First-principles data

formula; space group; system; functional; result; expt.
SrGe2O5; C2/c, #15; strontium-site rubidium (Rb_Sr), 1 of 4 replaced; evGW0@r2SCAN; "theoretical largest energy gap near the Fermi level 2.434 eV; theoretical energy separation between the highest filled and lowest empty states 2.257 eV"; -
ZrRu2Si2; I4/mmm; -; r2SCAN+SOC; density of electronic states g(E) within roughly 0.2 eV on either side of the Fermi level 0.342 states/eV per atom; -
CsKO8Br2; R-3m; -; HSE06; "polycrystalline shear modulus in the Voigt-Reuss-Hill approximation 4.13 GPa; modulus of elasticity (Hill average) 11.12 GPa; c11 18.18 GPa; c12 7.75 GPa; c13 10.19 GPa; c33 15.16 GPa"; -
Al5NiRu5Nb; I-4m2, #119; -; HISS; density of electronic states g(E) within roughly 0.4 eV on either side of the Fermi level 0.259 states/eV per atom; -
Fe2AgS3; Cmce; Cd substituting for Ag, 1 in 4; HSE06; density of electronic states g(E) within roughly 0.4 eV on either side of the Fermi level 0.260 states/eV per atom; -
Co2PtTe6; P-31m; (10-10) surface, 11.6 Å film; r2SCAN; theoretical bandgap energy 0.0 eV; -
Bi2Ge3O9; P63/m; Mn substituting for Bi, 1 in 4; WC; "theoretical largest energy gap near the Fermi level 1.558 eV; theoretical energy separation between the highest filled and lowest empty states 1.558 eV"; -
AlCoRh2; Fm-3m, #225; (110) surface plane, 6.3 Å thick film; PBEsol+SOC; "density of electronic states g(E) within roughly 0.2 eV on either side of the Fermi level 1.308 states/eV per atom; largest local magnetic moment (spin contribution) 2.052 μB; maximum absolute local orbital moment 0.184 μB"; -
FeMnSi2; P4/mmm, #123; iron-site ruthenium (Ru_Fe), 1 of 8 replaced; r2SCAN; "a-axis lattice constant 3.907 Å; cell length c 2.751 Å; ⟨d⟩ from the doped site to its 8 NNs 2.450 Å; change in cell volume per atom 1.625 %"; -
Zn6TaTi2; P6/mmm, #191; -; r2SCAN+SOC; density of electronic states g(E) within roughly 0.2 eV on either side of the Fermi level 0.643 states/eV per atom; -
In3MgBa; I-4m2, #119; -; MS0; average volume per atom 29 Å3/atom; -
InPt2Ti2; -; film, in (100) orientation,, film thickness ~7 Å, plane indexed on the ordered lattice, Au replacing the outermost Pt atoms; PBEsol; density of electronic states g(E) within roughly 0.2 eV on either side of the Fermi level 1.246 states/eV per atom; -
CuScMg2; P4mm, #99; neutral antisite copper on the magnesium sublattice (Cu_Mg) (12-fold site), pure-element reservoirs, 32-atom supercell; SevenNet-0 (machine-learned potential); formation energy 0.2 eV; -
zinc blende ZnS; -; zinc-site manganese (Mn_Zn), 1 of 16 replaced; PBEsol+DMFT; "max. long-lived d moment (PM state) 4.787 μB; highest instantaneous on-site magnetic moment of the d electrons 4.810 μB"; -
platinum dialuminide; -; film, in (311) orientation,, thickness ~7 Å, In replacing the outermost Al atoms; HISS; electron work function 4.4 eV; -
BiAgSr; P63mc, #186; -; PBEsol; "a-axis lattice constant 4.891 Å; cell length c 8.150 Å; crystal density 7.955 g/cc; average nearest-neighbor distance ⟨dNN⟩ 3.018 Å; minimum distance between any two atoms 2.888 Å"; -
Ca2LaBiO6; R-3; -; HSE06; "a-axis lattice constant 5.992 Å; cell length c 14.74 Å; crystal density 5.696 g/cc; average nearest-neighbor distance ⟨dNN⟩ 2.175 Å; minimum distance between any two atoms 2.100 Å"; -
germanium(IV) selenide; C2/m, #12; -; HSE06+D3(BJ); "theoretical largest energy gap near the Fermi level 1.593 eV; theoretical energy separation between the highest filled and lowest empty states 1.593 eV"; GeSe2 (amorphous, glass): optical gap = 2.24 eV (approximate)
Cu2Ag2EuSrGe4; C222, #21; -; MACE-MPA-0 (machine-learned potential); average volume per atom 20 Å3/atom; -
YCu4P2; P42/mnm; (001) surface, 9.4 Å film; HSE06; density of electronic states g(E) within roughly 0.2 eV on either side of the Fermi level 0.272 states/eV per atom; -
TaNb6MoC4; P3m1; neutral Mo vacancy, 48-atom cell; PBEsol; density of electronic states g(E) within roughly 0.4 eV on either side of the Fermi level 0.513 states/eV per atom; -
Ti2CN; P3m1, #156; neutral nitrogen monovacancy (V_N) (site 3 of 3), pure-element reservoirs, 48-atom supercell; r2SCAN; formation energy 3.1 eV; -
CuNb2Si2; Immm, #71; -; PBEsol; density of electronic states g(E) within roughly 0.2 eV on either side of the Fermi level 0.450 states/eV per atom; -
Fe2UCSi; Cmcm, #63; (100) surface plane, 3.7 Å thick film; PBEsol; γ_surf 2.5 J/m^2; -